Simulation summary

Task: estimate the r2SCAN + transition-state theory with a kT/h prefactor result for a near-interface Ge dangling bond with three Ge back-bonds at Al2O3/Ge(001) (0.6 Å into the Ge from interface 2, the lower (001) face of Ge against Al2O3, total charge 0, reaction: Ge• + H2 → Ge-H + H) (remark: one path at one site in one model; the released atom ends up bonded, not free; an end point may not be fully relaxed; not checked against measurements).
Answer: log10(kf/s⁻¹) with zero-point energy correction at 125 °C -2.7 and log10(kf/s⁻¹) with zero-point energy correction at 400 °C 3.9

Task: estimate the r2SCAN+rVV10//rev-vdW-DF2 result for NiP3 [Im-3] (remark: not checked against measurements).
Answer: heat of formation at 298 K from solid nickel and black phosphorus, with harmonic phonons -0.345 eV/atom

Task: estimate the RPBE result for Pd at the coincidence-type interphase boundary between (111)-oriented Cu and (0001)-oriented, Ta-terminated trigonal Ta2N (1 solute per 0.72 nm², 13:9 surface unit cell match, twist angle 13.9°, Ta2N strain -1.2% and -1.2%) (remark: the same calculation in r2SCAN missed its lab check; an idealized interface, with no sites tried inside the Ta2N; the conductor would break within itself first).
Answer: change in ideal work of separation per segregant atom, Rice-Wang thermodynamic model, segregant on the Cu fracture surface (negative if embrittling) -0.02 eV

Task: estimate the transition-state theory on optB88-vdW//r2SCAN+rVV10 result for tetrakis(dimethylamido)hafnium adsorbed on a full inhibitor layer of 3-hexyne (bound by hexyne + H* → C6H11*; 2.5 per nm²) on OH-terminated amorphous HfO2 (6.7 OH nm⁻²) (in-plane cell area 1.19 nm²) (remark: not checked against measurements; one patch of a glass that a learned potential made; with estimated vibrations).
Answer: Arrhenius activation energy for molecular desorption (250 °C) 0.90 eV, log10 of the rate constant for non-dissociative desorption in s⁻¹ at 150 °C 8.3, log10 of the rate constant for non-dissociative desorption in s⁻¹ at 250 °C 10.4 and log10 of the rate constant for non-dissociative desorption in s⁻¹ at 350 °C 11.8

Q: What does HSE give for near-interface oxygen vacancy in a-HfO2/a-Al2O3 (5.1 Å from interface 2 in a-Al2O3, coordinated by 3 Al) (remark: one site in one model)?
A: The total spin moment in charge state +2 is 0.00 Bohr magnetons and the d(Al–Al), shortest across the vacancy in the +2 charge state is 3.36 Å.

Q: What does ωB97X-D3(BJ) give for an intermediate of the gas-phase ligand exchange WOCl4 + BH3 → WH(O)Cl3 + BH2Cl (singlet, with both the old and the new bonds)?
A: The r_W–Cl (bond cleaved in the reaction) is 2.62 Å, the MBO(W–Cl) for the bond broken during the reaction is 0.40, the r_B–H (bond cleaved in the reaction) is 1.35 Å, the MBO(B–H) for the bond broken during the reaction is 0.44, the W-H bond distance (bond that forms during the reaction) is 1.85 Å and the Mayer bond order of the W–H bond formed in the reaction is 0.47.

Q: What does rev-vdW-DF2 give for the loss of one H atom from adsorbed AlH2Cl to the Ir(111) surface, leaving AlHCl* and H* (remark: this method puts whole depositions too far uphill; a bond is so stretched that an adsorbate may be little more than its pieces)?
A: The ΔE_rxn (species adsorbed separately) is 0.05 eV.

Q: What does CCSD(T)//PBE0-D3(BJ) give for the gas-phase reaction Zr(MeCp)2Me(OMe) → Zr(MeCp)Me(OMe) + MeCp (remark: not checked against measurements)?
A: The bond dissociation enthalpy at 298 K is 395.8 kJ mol⁻¹.

Q: What does optB88-vdW//rev-vdW-DF2 give for N(CH3)2 on the Al/Sc-terminated (111) surface of Al3Sc (remark: the same calculation in rev-vdW-DF2 missed its lab check)?
A: The ΔEf (vs. CH4(g), NH3(g), H2(g)) is 1.00 eV.

Task: estimate the optB88-vdW//rev-vdW-DF2 result for the reaction (Cp)* → cyclo[CCHCHCHCH]* + H* on N-terminated ε-TaN(10-11) (remark: the same calculation in rev-vdW-DF2 missed its lab check).
Answer: barrier height from the adsorbed reactant to the transition state 0.78 eV

Task: estimate the HSE06 on r2SCAN geometries result for an O atom (bonded to 3 Ga; 3.11 Å from the defect) at an O vacancy (charge +2; the missing O was bonded to 3 Ga; nearest metals Ga at 2.1 Å, Ga at 2.4 Å, Ga at 3.0 Å, Ga at 3.2 Å and Ga at 3.5 Å) in glassy Ga2O3 (remark: such values missed their lab check; a learned potential made the glass; the structure isn't a minimum in HSE06; includes a lasting rearrangement of the glass).
Answer: ¹⁷O NMR quadrupolar coupling parameter C_Q 6.01 MHz

Task: estimate the transition-state theory on rev-vdW-DF2//r2SCAN+rVV10 result for the reaction Hf(NEtMe)4 → Hf(NEtMe)3* + NEtMe* (Hf(NEtMe)4 = tetrakis(ethylmethylamido)hafnium) at a full inhibitor layer of ethanol (bound by EtOH → C2H5O* + ½ H2; 4.7 per nm²) on Cu(111) (clean surface) (supercell area 1.48 nm², p_gas = 10 Pa) (remark: not checked against measurements; a product has no bond to the surface, and might desorb; from a constrained structure, not a true saddle; includes a rearrangement of the surface; the inhibitors move aside, over an unknown barrier; with estimated vibrations).
Answer: log10 of the site-normalised net rate (s⁻¹) at 150 °C, parallel reactions not considered -12.6, log10 of the site-normalised net rate (s⁻¹) at 250 °C, parallel reactions not considered -11.3 and log10 of the site-normalised net rate (s⁻¹) at 350 °C, parallel reactions not considered -11.0

Q: What does r2SCAN+rVV10 give for an SnS-type monolayer of GeSe (at +1% biaxial strain, uniform polarization reversal at fixed lattice) (remark: not checked against measurements)?
A: The switching energy barrier is 414.46 meV per 4-atom cell.

Q: What does r2SCAN on r2SCAN+rVV10 geometries give for an O atom (bonded to Ru, and to 3 W of the surface; one of 3 alike) of intact adsorbed RuO4 on bare W(110) slab (surface coverage 0.88 nm⁻²) (remark: partly dissociated, with a bond stretched by over 18%; at best metastable, as a reacted form is lower)?
A: The net Bader charge of the oxygen atom in the ground state is -1.15 e, the Bader charge of O with the core hole (hole charge included) is -0.79 e and the gain in QTAIM electron population of the adsorbate due to the core hole (exaggerates the charge transfer) is 0.71.

Task: estimate the r2SCAN ΔSCF result for a Te dopant on an O site (Te_O) in α-quartz silicon(IV) oxide [P3221, No. 154] (charge 0, atom: O with 2 Si at 1.61 to 1.63 Å, 3.5 Å from the defect) (remark: such values missed their lab check).
Answer: O 1s BE shift vs. pristine crystal -0.05 eV, initial-state term of ΔEB(O 1s) (defective minus perfect crystal) 0.19 eV and core-hole screening component of the oxygen 1s XPS chemical shift vs. the defect-free crystal -0.24 eV

Q: What does LAK on r2SCAN geometries give for an O atom (bonded to 1 In and 2 Ga; 2.96 Å from the defect) at interstitial H (charge -1; as H on metal; nearest metals In at 1.8 Å, In at 1.9 Å, Ga at 3.1 Å, In at 3.2 Å and In at 3.4 Å) in amorphous oxide of In and Ga in the atomic ratio 3:1 (remark: such values missed their lab check; a learned potential made the glass; usually not the lowest form at this charge; includes a lasting rearrangement of the glass)?
A: The ¹⁷O NMR quadrupolar coupling parameter C_Q is 5.40 MHz.

Q: What does CCSD(T)//ωB97X-D3(BJ) give for Br atom loss from gaseous CClBr to form CCl (remark: not checked against measurements)?
A: The bond dissociation energy at 0 K is 2.58 eV.

Task: estimate the r2SCAN+rVV10//rev-vdW-DF2 result for the reaction W((CH3)3CN)2(N(CH3)2)2* → W((CH3)3CN)2(N(CH3)2)* + N(CH3)2* on Si-terminated tetragonal WSi2(112) (remark: this method puts whole depositions too far uphill).
Answer: ΔE_rxn (species adsorbed separately) -1.58 eV

Task: estimate the GGA-PBEsol result for the La-Au-Bi compound LaAuBi2 [P4/nmm, No. 129] (relaxed using the r2SCAN functional) (remark: without dispersion, so weakly bound layers or chains may lie too far apart).
Answer: (ρ₀λ)_a, constant mean free path 18.0 ×10⁻¹⁶ Ω m², (ρ₀λ)_c, constant mean free path 37.0 ×10⁻¹⁶ Ω m² and ρ·λ (constant-MFP model, with ρ taken as 3/Tr σ) 21.7 ×10⁻¹⁶ Ω m²

Task: estimate the HSE result for Zn-substituted wurtzite BeO (33.3% cation-site substitution) (σ = 0, single SQS configuration, Be32Zn16O48) (remark: not checked against measurements).
Answer: static dielectric tensor component ε11 = ε22 at constant strain (3 ∥ c) 8.14, low-frequency dielectric constant for E ∥ c, clamped cell 9.05, basal-plane high-frequency permittivity ε∞,11, 3 ∥ c 3.23 and high-frequency dielectric constant parallel to the c axis 3.30

Task: estimate the B2GP-PLYP-D3(BJ)//ωB97X-D3(BJ) result for the gas-phase dissociative electron attachment e⁻ + AsMe2Ph → AsMePh + CH3⁻ (remark: not checked against measurements).
Answer: thermochemical threshold at 0 K 2.69 eV

Q: What does TASK on r2SCAN geometries give for SiGe (F-43m) with N on 6.25% of the Si sites (1.5×10²¹ cm⁻³) (ordered alloy, periodic array of neutral dopants, at the undoped r2SCAN lattice, no spin-orbit coupling) (remark: not checked against measurements)?
A: The theoretical in-gap impurity band centroid above the valence band edge is 0.72 eV, the theoretical minimum energy E_min of the impurity-derived gap states (vs. VBM) is 0.18 eV, the theoretical upper edge of the in-gap impurity band relative to the VBM is 0.91 eV, the electron filling of the in-gap dopant band is 50 %, the N site-projected character of the impurity band (IB) within the bandgap is 14 % and the weight of the in-gap impurity band on the neighbors of N is 39 %.

Task: estimate the GGA-PBEsol result for P on As's site in zinc-blende AlAs [F-43m] (neutral).
Answer: on-site IFC of P (isotropic) 10.8 eV/Å²

Task: estimate the scalar-relativistic r2SCAN result for the Cr + W system (two neutral atoms in free space) (pair potential normalized to the Coulomb repulsion of the bare nuclei, lowest electronic state obtained) (remark: not checked against measurements; lacks spin-orbit coupling, which matters here).
Answer: screening function Φ(R = 1.6 Å) 5.58e-05, screening function Φ(R = 1.8 Å) -9.35e-05 and screening function Φ(R = 2 Å) -0.000139